Compound  Space group  Case  Functional  Remark  Result
Cu(100) with 1.0×10¹⁴ I/cm² on its terrace  -  etch step *CuI + *I → CuI2(g) (the Cu is an adatom, and takes I from the terrace), 1.01 nm² cell  rev-vdW-DF2//r2SCAN+rVV10  not checked against measurements; a higher saddle may lie on the way; its electronic state is in doubt; the open-shell product is less sure  overall activation energy with desorption included, taken as the largest climb from any state to a later one 3.77 eV
bare Ru(0001) surface  -  reaction Ru(EtCp)(dmpd) → C14H19Ru* + H* (by C-H scission; Ru(EtCp)(dmpd) = (2,4-dimethylpentadienyl)(ethylcyclopentadienyl)ruthenium) at a full inhibitor layer of acetylacetone (enol) (bound by Hacac → C5H7O2* + ½ H2; 2.5 per nm²), 1.57 nm² cell  r2SCAN+rVV10  the inhibitors move aside, over an unknown barrier  Bader net atomic charge of the reacting Ru at the saddle point 0.10 e; Bader net atomic charge of the reacting C at the saddle point -0.14 e; Bader net atomic charge of the reacting H at the saddle point -0.09 e
zinc-blende Si0.5Ge0.5  F-43m  V_Si defect, an ordered alloy, net spin 2 μB at charge -2 and 1 μB at charge -3  DD-r2SCAN  the spin is unsure; such values missed their lab check  emission FWHM at 0 K for hole capture in charge state -3 0.09 eV
an extra Co atom in amorphous Si2N2O  -  charge +2, Fermi level at mid-gap, mean over cells' lowest sites  HSE06 on r2SCAN geometries  not checked against measurements; a learned potential made the glass; the guest binds to a flaw of the glass in some cells; the glass settled further in some cells  E_sol vs. isolated Co atom -1.01 eV